polar orthorhombic (Pca21) HfO$_2$ with Ce on 12.5% of the cation sites, (001) film at +2% biaxial strain, one quasi-random Hf28Ce4O64 cell, uniform polarization reversal with oxygen crossing the cation planes, through Pbcm
functional: DFT-r2SCAN
remark: the same calculation in r2SCAN+rVV10 missed its lab check; real films switch at far lower fields
intrinsic E$_c$ from the steepest slope of the path (forward): 16.5 MV/cm
E$_c$,int from the path's maximum slope, backward direction: 16.5 MV/cm

amorphous In-Ga-Zn oxide (In:Ga:Zn = 10:1:1), In atom (bonded to 5 O; 3.43 Å from the defect) at an O vacancy holding two H (charge +2; as one H on metal and a hydroxyl; the missing O was bonded to 2 In and 1 Ga; nearest metals Ga at 1.8 Å, In at 2.0 Å, In at 2.3 Å, In at 3.2 Å and In at 3.5 Å)
functional: LAK on r2SCAN geometries
remark: such values missed their lab check, which had only other elements; a learned potential made the glass
QCC C_Q for In-115: -140 MHz

intermediate in the gas-phase oxidative addition of H$_2$ to Mo(CH$_2$CHCHCH$_2$)$_2$ to give MoH$_2$(CH$_2$CHCHCH$_2$)$_2$, triplet, with both the old and the new bonds
functional: r2SCAN-D4//ωB97X-D3(BJ)
remark: not checked against measurements
enthalpy at 298 K with respect to the infinitely separated reactants: -2.2 kJ mol⁻¹

TiB2 (P6/mmm), Sc migration by the vacancy mechanism, on Ti's site, paired with a vacancy of Ti, rich limits set by the pure elements or spontaneous vacancies, ignoring other compounds
functional: optB86b-vdW on r2SCAN geometries
remark: the same calculation in r2SCAN missed its lab check; may not be converged with the cell's size; diffusion in real samples may be far faster
activation energy of diffusion with equilibrium vacancies, Ti-rich: 11.33 eV
activation energy of diffusion with equilibrium vacancies, B-rich: 8.04 eV

gas-phase protolysis Ru(CH3)Cp(CO)2 + CH3OH → Ru(CH3O)Cp(CO)2 + CH4
functional: ωB97M-V//ωB97X-D3(BJ)
remark: this method missed its lab check on activation energies
ΔH$_{TS}$ (298 K, singlet, step 2 of 2, vs. separated reactants): 67.4 kJ mol⁻¹

α-quartz germania, $\mathrm{Al_{Ge}}$ center, charge 0, spin 1/2, about C1 symmetry, nucleus: Ge with 4 O at 1.72 to 1.75 Å, 3.97 Å from the atom with the most spin
functional: r2SCAN on HSE06 geometries
remark: HSE06, which gave the structure, may spread the hole too far
germanium-73 quadrupole coupling constant (QCC): 15.1 MHz
atomic spin population (Voronoi partitioning): -0.002 electrons

amorphous In-Ga-Zn-O (In:Ga:Zn = 1:4:1), O atom (bonded to 3 Ga at 1.90 to 1.94 Å), defect-free, quenched sample 7
functional: LAK on r2SCAN geometries
remark: such values missed their lab check; a learned potential made the glass
¹⁷O QCC (C_Q): 5.33 MHz

sinoite (disilicon dinitride oxide), $\mathrm{Ni_{Si}}$ center, charge -1, spin 3/2, about C1 symmetry, nucleus: Si with 1 O at 1.63 Å and 3 N at 1.68 to 1.73 Å, 3.0 Å from the atom with the most spin
functional: DFT-HSE06
remark: the isotropic part lacks core polarization
²⁹Si A-tensor principal component of least magnitude: 0.62 MHz
intermediate-magnitude principal value of the ²⁹Si hyperfine tensor: 1.59 MHz
silicon-29 hyperfine interaction along the principal axis of strongest coupling: 2.14 MHz

a single Sb adatom on Au(111)
functional: DFT-PBEsol
remark: not checked against measurements
adsorption energy relative to the free atom (negative = bound): -3.598 eV

regular Si–Si bond near the relaxed Si$_{0.25}$Ge$_{0.75}$(001)/SiO$_2$ interface, 0.7 Å into the Si0.25Ge0.75 from interface 2, total charge 0, reaction: Si-Si + HF → Si-F + H-Si
functional: DFT-r2SCAN
remark: one path at one site in one model; an end point may not be fully relaxed; only H's modes are counted; not checked against measurements
zero-point vibrational energy (ZPVE) correction to the forward barrier height, with H: -0.166 eV
ΔE$_{ZPE}$‡ (forward, D): -0.117 eV
zero-point vibrational energy correction to the reverse activation barrier, ordinary hydrogen (¹H): -0.088 eV
zero-point energy correction to the reverse barrier for deuterium: -0.063 eV
ΔE$_{ZPE}$ (reaction, H): -0.077 eV
ZPE correction to ΔE$_{rxn}$ with D in place of H: -0.055 eV

amorphous InGaO_x (In/Ga = 1/2), O atom (bonded to 1 In and 2 Ga; 2.88 Å from the defect) at interstitial H (charge +1; as a hydroxyl; nearest metals Ga at 2.3 Å, Ga at 2.7 Å, In at 2.7 Å, Ga at 2.8 Å and Ga at 2.9 Å)
functional: HSE06 on r2SCAN geometries
remark: such values missed their lab check; a learned potential made the glass; includes a lasting rearrangement of the glass
¹⁷O QCC (C_Q): 6.18 MHz

α-Al$_2$O$_3$(0001) (hydroxylated, bridging OH: 15.3 nm⁻²), band of the symmetric Mo-Cl stretch of Cl bonded to Mo (mixed with the motion of the slab's own bonds; skeletal bend at Mo bonded to three Cl and two O; one mode per cell) at the reacting site after the step O-MoCl4* + H2O → O-MoCl3(OH)* + HCl (earlier: MoCl5 binds at O-H and loses Cl as HCl), 1.4 nm² cell
functional: r2SCAN+rVV10
remark: such values missed their lab check in r2SCAN+rVV10; the product may have lower forms; less sure, as it couples to atoms that were held
harm. freq.: 356 cm^-1
harmonic frequency with H replaced by D: 357 cm^-1

orthorhombic RhSi (rhodium silicide) (Pnma, no. 62), unsupported 0.46-nm-thick nanosheet with (010) faces, made, 3 atomic layers
functional: PBEsol + non-self-consistent spin-orbit coupling on rescaled r2SCAN geometries
remark: functionals differ widely on its moments; run without spin, though it may be magnetic
g(E$_F$), electronic density of states per atom at the Fermi level: 0.843 states/(eV atom)

TaC (Fm-3m), free-standing 0.67 nm thick (100) film, 3 atomic layers, 300 K, current along [001]
functional: DFT-r2SCAN
remark: not checked against measurements
ballistic conductance per unit width: 7.65 G₀/nm
ballistic electrical conductance divided by cross-section area: 0.885 ×10¹⁵ S/m²
bulk-normalized ballistic conductance per area: 0.941
bulk-normalized conductivity (CRTA, same τ as bulk): 0.777

monoclinic zirconium dioxide (P2$_1$/c, no. 14), $\mathrm{Os_{Zr}}$ center, charge 0, spin 1, about C1 symmetry, nucleus: Zr with 7 O at 2.04 to 2.31 Å, 3.41 Å from the atom with the most spin
functional: PBEsol on HSE06 geometries
atomic spin population (Voronoi partitioning): 0.005 electrons

GeSe$_2$ in the amorphous state, reaction Se-Se + HBr → Se-Br + H-Se of one molecule with one Se-Se bond, at one 2.34 Å bond picked for a low transition state and for a low product, with the attacked Se bonded to 1 Se and 1 Ge, and the leaving Se to 1 Se and 1 Ge at an angle of 101° to the bond
functional: r2SCAN+rVV10
remark: this method missed its lab check on reaction energies; a learned potential made the glass; counted from a lower form of the glass
product-state energy with the free molecule plus empty glass as the zero of energy (negative = more stable): -0.13 eV